formula	space group	case	functional	remark	result
amorphous Ti35Al15N50 with one Ti atom replaced by Ru	-	mean over sites	PBEsol on r²SCAN geometries	not checked against measurements; a learned potential made the glass	substitution energy relative to bulk Ru and bulk Ti 3.20 eV
orthorhombic Pca2₁ ZrO2	-	(101) film at -2% biaxial strain	r2SCAN	not checked against measurements	lattice constant a 5.284 angstrom; unit-cell parameter b 4.970 angstrom; cell parameter c 5.093 angstrom
RuAl (ruthenium aluminide)	Pm-3m	in tension along [221], other stresses relaxed	r2SCAN	run without spin, though a magnetic state lies lower at the highest stress	lowest phonon frequency at 10% tensile strain (small-supercell wavevectors, translational modes excluded, negative if imaginary) 2.27 THz; lowest phonon frequency at 12.5% tensile strain (small-supercell wavevectors, translational modes excluded, negative if imaginary) 1.54 THz
single Nb adatom on freestanding graphene with a six-atom vacancy where one complete ring is removed	-	-	r²SCAN+rVV10	this method missed its lab check	E_b at the lowest-energy site, relative to the free atom (positive = bound) 9.00 eV; formation energy at the most stable site, referenced to bulk Nb -2.24 eV; most favourable site energy, adatom on the perfect sheet taken as zero -7.75 eV